First-principles data

Q: What does rev-vdW-DF2//r2SCAN+rVV10 give for the etch step (*Si)2(*SiCl)Si• + SF6(g) → (*Si)2(*SiCl)SiF + SF5(g) (the dangling bond taking F from SF6) on (2×1) Si(100) with one chlorine atom chemisorbed on each atom of the surface dimers (periodic slab with a lateral area of 1.18 nm²) (remark: r2SCAN+rVV10 missed its lab check on barriers; semilocal DFT tends to lower or remove radicals' barriers)?
A: The E_a (from the adsorbed state) is 0.10 eV, the barrier height relative to the separated reactants is -0.11 eV, the reverse barrier from the adsorbed products is 1.74 eV and the overall E_a (max. rise from any state to a later one, incl. desorption) is 0.27 eV.

Q: What does r2SCAN+rVV10 give for the etch step SF4(g) → F (on 1 Ga) + SF3 (on 1 O) (SF4 breaking its S-F bond) on clean a-InGaZnO4 surface (periodic slab with a lateral area of 1.16 nm²) (remark: not checked against measurements; no saddle was found; one patch of a glass that a learned potential made; the barrier from the intact adsorbed state is unknown)?
A: The ΔE‡ relative to the initial state of the path is 0.00 eV.

Task: estimate the rev-vdW-DF2//r2SCAN+rVV10 result for the reaction N-H* + MoOF4 → N-MoOF3* + HF on amorphous Si3N4 with 4.3×10¹⁴ cm⁻² NH2 and 4.3×10¹⁴ cm⁻² NH (lateral cell area: 1.16 nm²) (remark: r2SCAN+rVV10 missed its lab check on barriers; an electron probably moves on adsorption; its edge-sharing tetrahedra may be unusually reactive; one patch of a glass that a learned potential made; the slab has a lower form).
Answer: activation barrier relative to the adsorbed state 0.75 eV

Task: estimate the rev-vdW-DF2//r2SCAN+rVV10 result for the reaction imidazole → N2C3H3* + H* (by N-H scission, opening one of the surface's Si-O bonds) on amorphous SiO2 with 4.1 OH/nm² (lateral cell area: 1.45 nm²) (remark: r2SCAN+rVV10 missed its lab check on barriers; one patch of a glass that a learned potential made; the slab has a lower form).
Answer: activation barrier relative to the adsorbed state 2.25 eV and TS energy relative to separated reactants 0.97 eV

Q: What does rev-vdW-DF2//r2SCAN+rVV10 give for the etch step (*Ge)3GeH + HF(g) + NH3(g) → (*Ge)3GeF + H2(g) + NH3(g) (HF replacing H, with NH3 as the proton's relay) on Ge(111), with one H on each top Ge atom (1.25 nm² cell) (remark: r2SCAN+rVV10 missed its lab check on barriers)?
A: The E_a (from the adsorbed state) is 1.14 eV, the barrier height relative to the separated reactants is 0.30 eV and the reverse barrier from the adsorbed products is 0.98 eV.

Q: What does HSE06-D3(BJ)//r2SCAN+rVV10 give for the reaction Zn (adatom) + Al (top layer) → Zn (top layer) + Al (adatom) (an adatom's exchange into the top layer) on AlAs(110) clean surface (1.36 nm² slab cell) (remark: not checked against measurements)?
A: The reaction barrier is 1.62 eV and the activation energy of the reverse reaction is 0.76 eV.

Task: estimate the rev-vdW-DF2//r2SCAN+rVV10 result for the reaction Mo(NMe2)4 → C8H23MoN4* + H* (by C-H scission; Mo(NMe2)4 = tetrakis(dimethylamido)molybdenum) at a full inhibitor layer of butanethiol (bound by BuSH → C4H9S* + ½ H2; 5.9 per nm²), less one molecule per cell, on bare Mo(110) (1.54 nm² cell) (remark: not checked against measurements; a higher saddle may lie on the way; an unconfirmed saddle; its electronic state is in doubt).
Answer: activation barrier relative to the adsorbed state 3.65 eV

Q: What does rev-vdW-DF2//r2SCAN+rVV10 give for the etch step *HfCl3 + *O + HF(g) + H2O(g) → *HfCl3-F + *O-H + H2O(g) (HF splitting its H-F bond over HfCl3 and O, with H2O as the proton's relay) on chlorinated monoclinic HfO2(-111), with 2.3 terminal Cl and 6.9 bridging Cl per nm² (1.31 nm² cell) (remark: not checked against measurements; a barrierless path may exist; a higher saddle may lie on the way; a lower path may exist; includes the strain of a crowded layer; the products lie above the transition state; the saddle covers only a later part of the step)?
A: The activation barrier from the start of the path is 1.05 eV and the TS energy relative to separated reactants is 0.18 eV.

Task: estimate the RPBE//r2SCAN+rVV10 result for the ligand transfer F* + TiCl4 → Cl* + TiFCl3, which hands Cl to a top Hf atom (originally bonded to 6 F) on (100) HfF4 (lateral cell area of 1.52 nm²) (remark: r2SCAN+rVV10 missed its lab check on barriers; a higher saddle may lie on the way; a lower path may exist; the saddle may be that of another motion).
Answer: E_a from the adsorbed state 0.26 eV, TS energy relative to separated reactants 0.96 eV, reverse barrier from the adsorbed products 0.03 eV and overall activation barrier including product desorption (maximum energy increase from any state to a subsequent one) 0.96 eV

Task: estimate the HSE06-D3(BJ)//r2SCAN+rVV10 result for the ligand transfer Cl* + CF3COOH → CF3COO* + HCl, which hands CF3COO to a top Cu atom (originally bonded to 3 Cl) on (110) CuCl (lateral cell area of 1.60 nm²) (remark: r2SCAN+rVV10 missed its lab check on barriers; no saddle was found; the ligand ends on another atom; the whole slab distorted, so it may not be the real surface).
Answer: E_a from the adsorbed state 1.50 eV

Task: estimate the RPBE//r2SCAN+rVV10 result for the reaction PH2* → PH* + H* (decomposition of an adsorbed fragment; the group's H moves to a surface Si atom that is two bonds from its site, and its P atom bonds to a surface Si atom that is two bonds from its site) at the two atoms of one dimer (Ge-PH2 and Ge-H) on otherwise uncovered silicon (001) surface with 2×1 periodicity (2.36 nm² slab cell) (remark: r2SCAN+rVV10 missed its lab check on barriers; a bare dimer is flat rather than buckled in some state).
Answer: reaction barrier 1.02 eV and activation energy of the reverse reaction 1.15 eV

Q: What does rev-vdW-DF2 on r2SCAN+rVV10 geometries give for the reaction Si-C + NH3 → Si-NH2 + H-C of one molecule with one Si-C bond in amorphous SiOCN with 11% H (modelled as Si40O40N18C10H14) (at one 1.84 Å bond picked as typical, with the attacked Si bonded to 1 O and 3 C, and the leaving C to 2 H and 2 Si at angles of 105°, 109° and 114° to the bond) (remark: barely checked against measurements; the glass is a bond-switching model; other bonds change too; probably about 0.2 eV too low, to judge by coupled cluster on molecules; includes the molecule's move from another atom, where it may react more easily)?
A: The energy barrier relative to the most stable pre-reaction complex at the bond is 3.00 eV.

Task: estimate the HSE06-D3(BJ)//r2SCAN+rVV10 result for the reaction Sc (adatom) + In (top layer) → Sc (top layer) + In (adatom) (an adatom's exchange into the top layer) on InN(11-20) clean surface (1.40 nm² slab cell) (remark: not checked against measurements; its electronic state is in doubt).
Answer: reaction barrier starting from an intermediate, E_act 0.08 eV, activation energy of the reverse reaction 3.60 eV and overall energy barrier (largest rise from any state to a later one) 0.08 eV

Task: estimate the optB88-vdW//r2SCAN+rVV10 result for the reaction AlMe3 → AlMe2* + Me* (AlMe3 = trimethylaluminium) on bare Cu(111) surface (lateral cell area: 0.88 nm²) (remark: r2SCAN+rVV10 missed its lab check on barriers; a lower path may exist).
Answer: activation barrier relative to the adsorbed state 0.21 eV and TS energy relative to separated reactants -0.55 eV

Task: estimate the RPBE//r2SCAN+rVV10 result for the etch step NF3(g) → 2 F (each on 1 Zr) + F (on 2 Zr) + N (on 1 O), which forms NO, where the NO is held as a cation (NF3 breaking its N-F bond) on bare m-ZrO2(-111) surface (lateral cell area of 1.33 nm²) (remark: not checked against measurements).
Answer: E_a from the adsorbed state 0.29 eV, TS energy relative to separated reactants 0.51 eV, activation energy of the reverse reaction 5.01 eV and overall barrier (largest rise from any state to a later one) 0.51 eV

Q: What does rev-vdW-DF2//r2SCAN+rVV10 give for the reaction O-H* + SiH(NMe2)3 → O-SiH(NMe2)2* + HNMe2 (first ligand exchange) on wurtzite-phase ZnO(0001) ALD starting surface with 5.6 bridging hydroxyls (OH) per nm² (1.08 nm² slab cell) (remark: r2SCAN+rVV10 missed its lab check on barriers; a higher saddle may lie on the way; the polar slab has an unscreened field)?
A: The E_a from the adsorbed state is 0.51 eV, the transition state energy with respect to the isolated reactants is -0.44 eV, the reverse barrier from the adsorbed products is 0.20 eV and the effective energy barrier including the desorption step (largest climb from any state to any later state) is 0.88 eV.